diamond cubic Si (Fd-3m), Ga on Si's site next to S on Si's site, net spin 0 μB at charge +1 and 1 μB at charge 0; DD-r2SCAN (remark: such values missed their lab check); relaxation energy (charge +1, from the geometry of charge 0) 0.05 eV; Huang Rhys factor (charge +1, from the geometry of charge 0) 2.2; effective phonon energy (charge +1, along the +1/0 configuration coordinate) 21 meV; relaxation energy (charge 0, from the geometry of charge +1) 0.04 eV; Huang Rhys factor (charge 0, from the geometry of charge +1) 2.1; effective phonon energy (charge 0, along the +1/0 configuration coordinate) 20 meV